Calculated properties

| crystal | symmetry | system | functional | remark | result |
|---|---|---|---|---|---|
| In2O3 with an amorphous structure | - | H atom (of a hydroxyl; nearest O at 0.993 and 1.65 Å; its O has In at 2.20 Å (which has 4 O), In at 2.50 Å (6 O), In at 2.52 Å (6 O)) at interstitial H (charge -1; as a hydroxyl; nearest metals In at 2.3 Å, In at 2.6 Å, In at 2.7 Å, In at 2.8 Å and In at 3.0 Å) | DFT (r2SCAN) | such values missed their lab check, which had only other elements; a learned potential made the glass; it may ionize in a larger cell; metals trap two of the electrons, and in HSE06 such forms are almost never as stable as charge +1; includes a lasting rearrangement of the glass | ²H quadrupole coupling constant C_Q 0.211 MHz; quadrupolar asymmetry 0.11 |
| BaRh3Pb6 | Cmcm | r2SCAN structure, axes c < a < b | r2SCAN+SOC | - | product of bulk resistivity and electron mean free path for current along a, with constant mean free path 42.0 ×10⁻¹⁶ Ω m²; ρλ along the b axis at constant λ 123 ×10⁻¹⁶ Ω m²; ρ₀λ product along c (constant mean free path approximation) 14.4 ×10⁻¹⁶ Ω m²; resistivity scaling figure of merit ρλ (constant-λ approximation, from orientation-averaged σ) 29.6 ×10⁻¹⁶ Ω m² |